First-principles data

We ran r2SCAN on the (110) Ti3TaNb surface (C2/m) (film thickness 6.4 Å) and found that its density of states within about 0.2 eV of the Fermi level is 1.490 states/eV per atom.

When Hf3TaMn2Au18 (I4mm) is calculated with PET-OMat-S (machine-learned potential), the highest zone-centre vibration of the computed cell is 138.4 cm⁻¹ and the energy of mixing from Hf2MnAu9 and Ta2MnAu9 in the P4/mmm structure is -1.225 meV/atom.

We ran HSE06 on C on the P site (C_P) (site 1 of 2) in Al5P2As2Sb (R3m) (1 of 8 replaced) and found that its calculated gap between filled and empty levels is 0.000 eV.

We ran BEEF-vdW on a neutral vacant In site (Va_In) in Ag3CuIn8 (P422) (supercell size: 24 atoms, reference: pure elements) (remark: doubtful: it includes the strain energy of another functional's geometry) and found that its formation energy is 0.45 eV.